## α-MoCs2O4
DFT (r2SCAN) results
shear modulus: 8 GPa
Young's modulus: 21 GPa

## Sn2Ca3O7 [Cmc2_1]
DFT (r2SCAN) results
shear modulus: 71 GPa
Young's modulus: 183 GPa

## double perovskite UMgSr2O6
DFT (r2SCAN) results
density: 6.42 g/cm³
cohesive energy: 6.09 eV/atom

## Ta3In [P4/nmm]
r2SCAN+rVV10 results
volume: 19.0 Å³ per atom

## SnAlO3 [P-31m]
hybrid DFT (HSE06) results
calculated band gap: 3.47 eV

## BeCa2Si2O7 [P-42_1m]
r2SCAN+rVV10 results
net magnetic moment: 0.00 μB per atom

## SnZnCu2Te2Se2 [C2], point defect Ag_i
the study of a defect (r2SCAN+rVV10, against HSE06's band edges) results
defect's formation energy in mid-gap, under the growth that favours it: 1.07 eV
interstitial's formation energy in mid-gap, from its element: 1.04 eV

## FeTaSi [Pnma], compare: elements
RPBE results
volume in RPBE: 13.64 Å³ per atom
formation energy in RPBE: -0.576 eV per atom
largest moment on an atom in RPBE: 0.00 μB

## SnGe7Te8 [R3m], interstitial Pb
the study of a defect in DD-RSH-CAM (with r2SCAN+rVV10's lattice and size correction) results
defect's donor level by DD-RSH-CAM, below the conduction-band bottom: 0.20 eV
defect's acceptor level by DD-RSH-CAM, above the valence-band top: 0.22 eV
defect's deepest level by DD-RSH-CAM, from the nearer band edge: 0.20 eV

## Ti5Sb3 [P63/mcm], (11-22) surface
DFT (r2SCAN) results
surface energy: 1.12 J/m²

## YScO3 [Pnma]
DFT (r2SCAN) results
shear modulus: 89 GPa
Young's modulus: 230 GPa

## K4Sn3Se8 [Ccce], (100) surface
r2SCAN+rVV10 results
surface energy: 0.26 J/m²